DFT results

[r2SCAN+U] Ni5GeO4(BO3)2 [Pmc21]: Nv at 300 K = 3.3e+20 cm^-3, ΔE to next VB (same spin) = 0.00 eV, magnitude of the VBM offset between spin channels = 0.70 eV
[r²SCAN] EuCs3Sb2O6 [P-3m1, no. 164]: Nv at 300 K = 3.5e+20 cm^-3, ΔE to next VB (same spin) = 0.10 eV, magnitude of the VBM offset between spin channels = 0.09 eV
[r2SCAN+rVV10] NaYPaS4 [Imma]: Nv at 300 K = 5.5e+20 cm^-3, ΔE to next VB (same spin) = 0.00 eV, magnitude of the VBM offset between spin channels = 2.29 eV
[r²SCAN] AmClF2 [Cmcm, no. 63]: Nv at 300 K = 1.8e+20 cm^-3, ΔE to next VB (same spin) = 0.00 eV, magnitude of the VBM offset between spin channels = 1.43 eV
[r2SCAN+rVV10] ZrNaRb2Cl6 [Fm-3m, no. 225]: Nv at 300 K = 6.1e+20 cm^-3
[r²SCAN] GdTl2NaF6 [I4/m, no. 87]: Nv at 300 K = 5.3e+20 cm^-3, ΔE to next VB (same spin) = 0.00 eV, magnitude of the VBM offset between spin channels = 0.01 eV
[r²SCAN] CuLi6B4O10 [P1, no. 1]: Nv at 300 K = 1.3e+21 cm^-3, ΔE to next VB (same spin) = 0.72 eV, magnitude of the VBM offset between spin channels = 0.51 eV
[r²SCAN] CrYS3 [Pnma, no. 62]: Nv at 300 K = 1.7e+20 cm^-3, ΔE to next VB (same spin) = 0.00 eV, magnitude of the VBM offset between spin channels = 0.02 eV
[r2SCAN+rVV10] GdLiCs2I6 [Fm-3m, no. 225]: Nv at 300 K = 2.4e+20 cm^-3, ΔE to next VB (same spin) = 0.00 eV, magnitude of the VBM offset between spin channels = 0.01 eV
[r²SCAN] perovskite ScEuO3: Nv at 300 K = 2.2e+20 cm^-3, ΔE to next VB (same spin) = 0.00 eV, magnitude of the VBM offset between spin channels = 0.41 eV
[r²SCAN] Na3BeO3 [P21/c]: Nv at 300 K = 1.2e+21 cm^-3, ΔE to next VB (same spin) = 0.00 eV, magnitude of the VBM offset between spin channels = 0.21 eV
[r2SCAN+rVV10] CuYCsBr6 [P1, no. 1]: Nv at 300 K = 1.1e+20 cm^-3, ΔE to next VB (same spin) = 0.14 eV, magnitude of the VBM offset between spin channels = 0.05 eV